LiNb2S4 [C2/m]
functional: r²SCAN+rVV10
remark: the magnetic order is undecided
magnetic moment: 0.00 Bohr magnetons per atom

Ga2Al4O9 [P-3c1], neutral v_O center
functional: HSE06
net moment change per monovacancy (ΔM_vac): 0.00 μB

Nb3Al2C2 [P-6m2]
functional: r2SCAN
magnetic moment: 0.00 Bohr magnetons per atom

Sc8N7(100) [Fm-3m]
functional: r2SCAN
surface energy per unit area: 1.33 J m⁻²

Bi2ZnO4 [Pnma]
functional: HSE06
theoretical band gap: 3.22 eV

LaRhO3 [Pnma]
functional: r2SCAN
formation energy per atom: -2.40 eV/atom

ordered Cs0.25Rb0.75VF3 [P63/mmc]
functional: r²SCAN+U
highest magnetic moment on any atom: 2.23 μB
magnetization: 0.00 T
energy change from FM to the most stable non-FM ordering: -104 meV per magnetic atom

MnFe3Co4 [R-3m]
functional: r2SCAN
degree of current spin polarization (negative when minority-spin dominated): 75 %
ωp,min over all directions: 5.87 eV
ħω_p (largest principal component): 5.94 eV
resistivity–mean free path product: 9.5 10⁻¹⁶ Ω m²
resistivity–mean free path product along the most favorable axis: 9.4 10⁻¹⁶ Ω m²
ρλ figure of merit along the least favorable axis: 9.5 10⁻¹⁶ Ω m²

ordered Mg0.5Zn0.5O [P4/nmm], Cu_Mg center
functional: the study of a defect (r²SCAN, against HSE06's band edges)
ΔHf of the defect at EF = E_VBM + Eg/2 in its most favorable growth limit: 0.61 eV

Ti3MoC4 [P63/mmc]
functional: r2SCAN
G: 212 GPa
Young's modulus E: 511 GPa

ordered In2Se2.5S0.5(100) [C2/m]
functional: r²SCAN+rVV10
valence band maximum below the vacuum level: 5.29 eV

Ba7Nb2O12(01-12) [R32]
functional: r2SCAN
surface energy per unit area: 0.74 J m⁻²

Hf2Ti7VN10 [Pm]
functional: r2SCAN
crystallographic density Dx: 7.36 g cm⁻³
formation energy ΔEcp relative to the most competing phases: 25 meV atom⁻¹
energy of cohesion: 6.76 eV/atom
DOS at the Fermi level: 0.32 per eV per atom

NaWO3(110) [Im-3]
functional: r2SCAN
surface energy per unit area: 1.52 J m⁻²

indium(III) borate (InBO3) [P63/m]
functional: r2SCAN
G: 60.4 GPa
Young's modulus E: 162 GPa

SbO(PO4) [C2/c]
functional: r2SCAN
crystallographic density Dx: 4.43 g cm⁻³
formation energy ΔEcp relative to the most competing phases: -105 meV atom⁻¹
energy of cohesion: 4.82 eV/atom